DFT results

Compound & Symmetry & System & Method & Remark & Result \\
\hline
amorphous Al2O3 surface with 7.2 OH groups per nm² after tetrakis(dimethylamido)molybdenum reacts with O-H* to form O-Mo(NMe2)3* and release dimethylamine & - & reaction Mo(NMe2)3* + H2 → MoH(NMe2)2* + HNMe2, 1.11 nm² cell, gas at 10 Pa & transition-state theory on optB88-vdW//r2SCAN+rVV10 & not checked against measurements; one patch of a glass that a learned potential made; the path was followed in a higher electronic state; the precursor's own reaction is doubtful; the slab has a lower form & Arrhenius desorption energy E_des of the gaseous product, T = 250 °C 1.42 eV; log10 of the desorption rate constant of the gaseous product in s⁻¹ at 250 °C 4.8 \\
monoclinic P21/c HfO2 with 6.25% cation-site Al doping and 1.56% of O sites vacant for charge compensation & - & clamped to the polar phase's (111) plane at +3% biaxial strain, in its own lowest orientation, one quasi-random Hf30Al2O63 cell & r2SCAN+rVV10 & - & mean Bader net atomic charge on aluminum 2.59 e; mean Bader net atomic charge on hafnium 2.72 e; mean Bader net atomic charge on oxygen -1.38 e \\
amorphous oxide with a metal composition of In:Ga:Zn = 2:2:1 & - & O atom (bonded to 2 In and 1 Ga at 1.81 to 2.14 Å), defect-free, quenched sample 8 & LAK on r2SCAN geometries & such values missed their lab check; a learned potential made the glass; the sign means little, as η is near 1 & oxygen-17 quadrupolar coupling C_Q 3.83 MHz \\
Al3Ir & P63/mmc & interstitial Al & RPBE + transition-state theory with r2SCAN vibrations & the same calculation in r2SCAN missed its lab check on diffusion in compounds; may depend on the cell's size; may not be converged with the cell's size; the crystal distorts easily, so it may depend on the cell & log10 of the basal-plane defect diffusion coefficient in cm²/s at 300 °C -9.9 \\
gaseous HfCl2(NMe2)⁻ & - & singlet, anion of: dichloro(dimethylamido)hafnium & ωB97X-D3(BJ) & - & hafnium–chlorine distance (centre to ligand) 2.409 Å; distance between the hafnium and nitrogen atoms 2.035 Å; Cl–Hf–Cl angle 141 deg; smallest ∠(Cl–Hf–N) 109 deg; maximum Cl-Hf-N angle 110 deg \\
a-InGaZnO4 (low density, 5.53 g/cc) & - & O atom (bonded to 1 In, 2 Ga and 1 Zn at 1.91 to 2.39 Å), defect-free, quenched sample 5 & r2SCAN & such values missed their lab check; a learned potential made the glass & oxygen-17 quadrupolar coupling C_Q -2.13 MHz; EFG tensor asymmetry 0.77 \\
clean (111) surface of platinum & - & acetylacetone (enol) adsorbed, 1.07 nm² cell, gas at 10 Pa & transition-state theory on r2SCAN+rVV10 & its electronic state is in doubt & log10 θ_mol,eq (fractional, non-reactive) at 250 °C -0.8 \\
peroxo species hosting self-trapped holes (charge state +2) in amorphous In-Ga-Zn-O (cation composition 2:3:1) & - & mean over sites at the top of the valence band, Fermi level at the conduction band minimum, against the perfect film & HISS & a learned potential made the glass; not checked against measurements, and a related check on crystals missed & E_form, charge state +2 4.63 eV \\
chlorine–calcium neutral-atom pair in isolation & - & lowest electronic state found, spin-unrestricted & scalar-relativistic MP2 & unlike r2SCAN's & excess of α over β electrons at an interatomic distance of 0.8 Å 1; excess of α over β electrons at an interatomic distance of 1 Å 1 \\
amorphous oxide with a metal composition of In:Ga:Zn = 5:1:3 & - & Ga atom (neighbours O at 1.89, 1.91, 2.00 and 2.03 Å; H at 1.73 Å; nearest metal In at 3.08 Å; 1.73 Å from the defect) at an O vacancy holding two H (charge +2; as one H on metal and a hydroxyl; the missing O was bonded to 3 In and 1 Ga; nearest metals Ga at 1.8 Å, In at 2.3 Å, In at 2.3 Å, In at 2.3 Å and In at 3.5 Å) & r2SCAN ΔSCF & not checked against measurements; a learned potential made the glass; without the cell's charged background, about 0.2 eV higher per unit of positive charge & Ga 2p core-level shift (CLS) from the mean Ga binding energy in the pristine film 0.40 eV \\
polar α-In2Se3-type monolayer Al2Se3 covered with a monolayer of MoS2 & - & 2×2 on √3×√3 cells, rotated by 30°, the polar layer strained to fit, as the polar layer's dipole switches from away from MoS2 to toward it & HSE06-D3(BJ) on r2SCAN+rVV10 geometries & not checked against measurements & ΔE/A 0.53 meV Å⁻²; change in the vacuum-to-vacuum electrostatic potential difference, Δ(φ_above − φ_below) 4.013 V \\
[Sc(C3H2O4)(H2O)4]+ in aqueous media & - & octahedral, singlet, ligand bound by 2 carboxyl O; ligand, in any protonation state: malonate & ωB97M-V/SMD//B3LYP-D4 with no outer waters & - & Sc partial atomic charge (IAO) 1.47 e; intrinsic atomic orbital charge on the malonate ligand -1.28 e; mean IAO fragment charge per aquo ligand 0.20 e; IAO charge on the most positive H 0.449 e \\
the gas-phase oxidative addition Ru(CO)4 + CH4 → RuH(CH3)(CO)4 & - & - & transition-state theory with Eckart tunneling on PW6B95-D3(BJ)//ωB97X-D3(BJ) & the same calculation in ωB97M-V missed its lab check on rates; may be far slower at low pressure & decadic logarithm of the reaction rate constant in cm³ per molecule per second at 100 °C in the high-pressure limit -23.4; decadic logarithm of the reaction rate constant in cm³ per molecule per second at 200 °C in the high-pressure limit -21.2; decadic logarithm of the reaction rate constant in cm³ per molecule per second at 300 °C in the high-pressure limit -19.7; decadic logarithm of the reaction rate constant in cm³ per molecule per second at 400 °C in the high-pressure limit -18.7 \\
cobalt–zinc neutral-atom pair in isolation & - & lowest electronic state found, relative to the separate atoms & scalar-relativistic PBE0 & not checked against measurements & interatomic potential at 1.2 Å 35.51 eV; interatomic potential at 1.3 Å 22.77 eV; interatomic potential at 1.4 Å 14.70 eV; interatomic potential at 1.5 Å 9.310 eV; interatomic potential at 1.6 Å 5.803 eV; interatomic potential at 1.8 Å 1.998 eV \\
amorphous HfO2 with 6.7×10¹⁴ OH/cm² & - & reaction O-H* + Hf(NMe2)4 → O-Hf(NMe2)3* + HNMe2 (Hf(NMe2)4 = tetrakis(dimethylamido)hafnium) at a full inhibitor layer of butanethiol (bound by BuSH + OH* → C4H9S* + H2O; 3.3 per nm²), less one molecule per cell,, 1.19 nm² cell & rev-vdW-DF2//r2SCAN+rVV10 & not checked against measurements; one patch of a glass that a learned potential made & ΔE_r for forming the adsorbed products from the non-interacting reactants -1.59 eV \\
gas-phase reaction GeH2(OMe2) → GeH2 + Me2O & - & - & ωB97M(2)//PBE0-D3(BJ) & not checked against measurements & bond dissociation energy at 298 K (as an enthalpy) 71.8 kJ mol⁻¹ \\
reaction MoH(Cp)* → MoH* + (Cp)* on Si-terminated tetragonal MoSi2(112) & - & - & harmonic transition-state theory on rev-vdW-DF2 & this method missed its lab check on barriers; the surface itself rearranges; no saddle, and the path may rise further & log10 of the backward rate constant in site⁻¹ s⁻¹ at 300 °C and unit coverages 12.8 \\
amorphous oxide with a metal composition of In:Ga:Zn = 1:1:4 & - & O vacancy (charge +1; the missing O was bonded to 1 Ga and 2 Zn; nearest metals Zn at 1.8 Å, Ga at 1.9 Å, Zn at 2.3 Å, Zn at 3.5 Å and Zn at 3.6 Å) & r2SCAN & not checked against measurements; a learned potential made the glass; this form is never the stable one in HSE06 & standard deviation of the full EPR spectrum due to In, Ga and H hyperfine splittings 38.6 mT; overall ESR hyperfine broadening from In, Ga and H nuclei (standard deviation σ, single dominant nucleus excluded) 6.4 mT; participation ratio P of the spin distribution (~160-atom cell, whole cell = 1) 0.056 \\
bare (100) face of TiN & - & reaction [C5H7O2]* + WCl5 → Cl* + [C5H7O2]WCl4* at a full inhibitor layer of acetylacetone (enol) (bound by Hacac → C5H7O2* + ½ H2; 3.4 per nm²), 1.78 nm² cell & optB88-vdW//r2SCAN+rVV10 & not checked against measurements; other bonds change too & ΔE_r for forming the adsorbed products from the non-interacting reactants -1.19 eV \\
amorphous oxide with a metal composition of In:Ga:Zn = 1:3:2 & - & Zn atom (bonded to 4 O; 3.54 Å from the defect) at an O vacancy (charge 0; the missing O was bonded to 1 In, 1 Ga and 1 Zn; nearest metals Ga at 1.4 Å, Zn at 1.6 Å, In at 2.4 Å, Ga at 3.1 Å and In at 3.4 Å) & r2SCAN & not checked against measurements; a learned potential made the glass; with the core hole its sign may differ & initial-state ΔBE(Zn 1s) vs. the Zn mean in the defect-free film -0.04 eV; Zn 1s binding energy shift in the initial-state approximation, relative to the same atom without the defect 0.14 eV \\
the aqueous cleavage of the Si-Si bond of SiH2(SiH3)-SiH3 (a cluster model of silicon) by NH3 & - & 3 further explicit waters, etchant at 1 mol/L, direct path with no adduct & ωB97M-V/C-PCM//B3LYP-D4 & this method missed its lab check & Gibbs energy of activation at 25 °C taken as the largest increase from the reactants or any preceding minimum 151.6 kJ mol⁻¹; log10 k (Eyring, per bond, k in s⁻¹, 25 °C, 1 M etchant) -13.8 \\
the gas-phase dissociative ionization e⁻ + GaMeBr2 → GaBr2 + CH3⁺ + 2 e⁻ & - & - & PBE0-D3(BJ)//ωB97X-D3(BJ) & not checked against measurements & E_th (thermochemical, 0 K) 13.00 eV \\
B2 IrAl & - & (110) top surface, current in that plane and perpendicular to [001], single crystal with fully diffuse surfaces & r2SCAN + a Boltzmann size-effect model & not checked against measurements; its bulk resistivity comes from a calculation that missed its lab check & resistivity of a 5 nm wide square wire at 295 K 59.1 μΩ cm; resistivity of a 10 nm wide square wire at 295 K 33.2 μΩ cm; resistivity of a 20 nm wide square wire at 295 K 19.4 μΩ cm \\
aqueous [IrCl6]²⁻ & - & octahedral, doublet & ωB97M-V/SMD//B3LYP-D4 with no outer waters & - & Ir partial atomic charge (IAO) 1.19 e; average IAO charge per Cl ligand -0.53 e; unpaired spin population on the Ir atom 0.83 \\